{"compound": "gaseous SbH2(NiPr2)", "system": "name: (diisopropylamido)dihydridoantimony", "method": "binary-encounter-Bethe (BEB) theory on Hartree-Fock orbitals with an ωB97M-V threshold", "remark": "not checked against measurements", "electron-impact total ionization cross section (TICS) at 50 eV [Å²]": 22.3, "electron-impact total ionization cross section (TICS) at 70 eV [Å²]": 23.4, "electron-impact total ionization cross section (TICS) at 100 eV [Å²]": 22.5, "electron-impact total ionization cross section (TICS) at 200 eV [Å²]": 17.6, "electron-impact total ionization cross section (TICS) at 500 eV [Å²]": 10.2, "electron-impact total ionization cross section (TICS) at 1000 eV [Å²]": 6.12}
{"compound": "gaseous Si(OtBu)", "system": "name: (tert-butoxo)silicon", "method": "binary-encounter-Bethe (BEB) theory on G0W0 levels//ωB97X-D3(BJ)", "remark": "not checked against measurements", "electron-impact total ionization cross section (TICS) at 50 eV [Å²]": 16.2, "electron-impact total ionization cross section (TICS) at 70 eV [Å²]": 16.9, "electron-impact total ionization cross section (TICS) at 100 eV [Å²]": 16.3, "electron-impact total ionization cross section (TICS) at 200 eV [Å²]": 12.7, "electron-impact total ionization cross section (TICS) at 500 eV [Å²]": 7.40, "electron-impact total ionization cross section (TICS) at 1000 eV [Å²]": 4.47}
{"compound": "gaseous AlMe(AsH3)", "system": "name: (arsine)(methyl)aluminium", "method": "binary-encounter-Bethe (BEB) theory on G0W0 levels//ωB97X-D3(BJ)", "remark": "not checked against measurements", "electron-impact total ionization cross section (TICS) at 50 eV [Å²]": 13.2, "electron-impact total ionization cross section (TICS) at 70 eV [Å²]": 13.0, "electron-impact total ionization cross section (TICS) at 100 eV [Å²]": 11.9, "electron-impact total ionization cross section (TICS) at 200 eV [Å²]": 8.63, "electron-impact total ionization cross section (TICS) at 500 eV [Å²]": 4.73, "electron-impact total ionization cross section (TICS) at 1000 eV [Å²]": 2.79}
{"compound": "gaseous Fe(CO)3(OH2)", "system": "name: aquatricarbonyliron", "method": "binary-encounter-Bethe (BEB) theory on G0W0 levels//ωB97X-D3(BJ)", "remark": "not checked against measurements", "electron-impact total ionization cross section (TICS) at 50 eV [Å²]": 14.6, "electron-impact total ionization cross section (TICS) at 70 eV [Å²]": 16.3, "electron-impact total ionization cross section (TICS) at 100 eV [Å²]": 16.7, "electron-impact total ionization cross section (TICS) at 200 eV [Å²]": 14.7, "electron-impact total ionization cross section (TICS) at 500 eV [Å²]": 9.42, "electron-impact total ionization cross section (TICS) at 1000 eV [Å²]": 5.94}